DFT results

Formula & Space group & Functional & Magnetization M [μB per atom] \\
\hline
Fe6NiPt & Fm-3m & r²SCAN & 2.31 \\